Calculations on Sn substituting for Ga (site 1 of 3) in Ta3Nb3Ga4 [Amm2] (12.5% Sn) with PBE yield a DOS within ~0.4 eV of E$_{F}$ of 0.402 states/eV per atom. Calculations on a Ge$_{7}$C(010) slab [No. 8] (9.5 Å thick film) with SevenNet-l3i5 (machine-learned potential) yield a surface energy σ of 0.60 J/m².